{"compound": "In-Ga-O in the amorphous phase (In:Ga at. ratio 3:1)", "system": "O atom (neighbours In at 2.14 Å (which has 5 O), In at 2.19 Å (6 O), In at 2.28 Å (6 O)), defect-free, quenched sample 6, 1 eV broadening, energy scale calibrated to ZnO's measured peak", "method": "LAK with a full core hole on r²SCAN geometries", "remark": "not checked against measurements; a learned potential made the glass", "X-ray absorption cross-section σ at O K-edge peak 1 of 2 [Mb]": 1.06, "σ_abs at O K-edge peak 2 of 2 [Mb]": 1.03}
{"compound": "ferroelectric orthorhombic hafnium oxide", "system": "vacancy–Mg complex (VO–MgHf), charge -1, spin 1/2, on the O site with 3 Hf at a mean 2.10 Å, about C1 symmetry, nucleus: Hf with 6 O at 2.01 to 2.23 Å, 3.56 Å from the atom with the most spin", "method": "DD-PBE0 on HSE06 geometries", "remark": "hardly checked against measurements for such a metal; the electron may be partly the host's own; the orbital term is left out, and may be large; the isotropic part lacks core polarization", "¹⁷⁷Hf Fermi contact hyperfine interaction [MHz]": 101, "¹⁷⁷Hf anisotropic hyperfine parameter b (A∥ = a + 2b) [MHz]": 10.5}
{"compound": "CH3CH2I* dissociation to CH2CH2I* + H* on I/Ru(0001) with 4.9 I atoms/nm²", "system": "1.02 nm² cell", "method": "rev-vdW-DF2", "remark": "not checked against measurements; an adsorbed state may be short-lived", "reaction energy E_rxn, non-interacting separate adsorbates [eV]": 0.49}
{"compound": "α-Ga2O3 (R-3c) doped with Sb on 6.25% of the Ga sites (2.6×10²¹ cm⁻³)", "system": "periodic array of neutral dopants, at the undoped r2SCAN lattice, site symmetry 3", "method": "r2SCAN", "remark": "not checked against measurements", "mean bond distance between the antimony atom and its first neighbours [Å]": 2.198, "smallest interatomic separation between Sb and its nearest neighbors (NN) [Å]": 2.143, "maximum nearest-neighbour distance of Sb [Å]": 2.254, "displacement Δr of Sb relative to the host lattice site [Å]": 0.21, "average nearest-neighbor distance of the replaced atom in the undoped crystal [Å]": 1.999}
{"compound": "the reaction PF* → F* + P* on Al/Ru-terminated RuAl(110)", "method": "rev-vdW-DF2", "length of the breaking F-P bond in the transition state [Å]": 1.74, "ν‡ (magnitude of the imaginary frequency, fixed slab) [cm⁻¹]": 92, "net Bader charge of the adsorbate at the transition state [e]": -0.46, "zero-point energy correction to the forward activation energy [eV]": -0.01}
{"compound": "dissociation of adsorbed SiClF2 into adsorbed SiClF and F on the Si/Ti-terminated Ti5Si3(0001) surface", "method": "r²SCAN+rVV10//rev-vdW-DF2", "remark": "not checked against measurements; run without spin, with rev-vdW-DF2's change with spin added; the program warned about an electronic state", "reaction energy E_rxn, non-interacting separate adsorbates [eV]": -1.02}
{"compound": "Ga-Zn-O in the amorphous phase (Ga:Zn at. ratio 2:1)", "system": "Ga atom (bonded to 4 O at 1.83 to 1.87 Å) (the lower in coupling of 2 such), defect-free, quenched sample 3", "method": "LAK on r²SCAN geometries", "remark": "such values missed their lab check; a learned potential made the glass", "⁷¹Ga quadrupole coupling constant (C_Q) [MHz]": -16.2}
{"compound": "amorphous Y2Si2O7", "system": "one H2 molecule, at one cell's bottleneck, in a ring of 3 Y and 3 O atoms, centred 1.86 Å from the nearest atom of the undisturbed glass, closest contact H to O 1.86 Å", "method": "PBE0-D3(BJ) on r²SCAN+rVV10 geometries", "remark": "not checked against measurements; a learned potential made the glass; bonds of the glass change; a lower path may be missing", "activation energy for permeation, from the gas phase to the top of the easiest path through the glass [eV]": 1.24, "bottleneck energy of the easiest diffusion path through the glass, relative to the most stable site [eV]": 1.35}
{"compound": "WC", "space_group": "P-6m2", "system": "free-standing 1.28 nm thick (0001) film, 9 atomic layers, both faces W-terminated, with 6.8 Cl atoms/nm² adsorbed in an ordered layer on the top face, 300 K, current along [11-20]", "method": "PBEsol on rescaled r²SCAN geometries", "remark": "not checked against measurements; the adsorbed atoms are so close that they probably repel and overlap", "Sharvin conductance per unit width with EF shifted by -0.2 eV [G₀/nm]": 5.72, "Sharvin conductance per unit width with EF shifted by -0.1 eV [G₀/nm]": 5.93, "Sharvin conductance per unit width with EF shifted by +0.1 eV [G₀/nm]": 6.21, "Sharvin conductance per unit width with EF shifted by +0.2 eV [G₀/nm]": 6.70}
{"compound": "Pca2₁ Hf0.75Zr0.25O2 with 3.12% Ti on the cation sites", "system": "stress-free, one quasi-random Hf23Zr8TiO64 cell, single domain, axis 1 the long one and 3 along the polarization as counted from fluorite", "method": "r²SCAN+rVV10", "remark": "not checked against measurements", "elastic stiffness constant C44 [GPa]": 95, "elastic stiffness constant C55 [GPa]": 94, "elastic stiffness constant C66 [GPa]": 136}
{"compound": "diamond cubic Si", "space_group": "Fd-3m", "system": "Au on Si's site next to S on Si's site, net spin 2 μB at charge +1 and 1 μB at charge 0", "method": "HISS", "remark": "the spin is unsure", "mass-weighted lattice relaxation ΔQ between the +1 and 0 charge states [amu^½ Å]": 2.50, "maximum displacement of any atom between the q = +1 and q = 0 geometries [Å]": 0.14}
{"compound": "a-In–Ga–Zn–O with cation ratio In:Ga:Zn = 5:1:6", "system": "O atom (bonded to 3 In and 1 Ga at 1.87 to 2.39 Å), defect-free, quenched sample 7", "method": "r²SCAN with semicore states", "remark": "such values missed their lab check; a learned potential made the glass", "¹⁷O C_Q [MHz]": 2.72}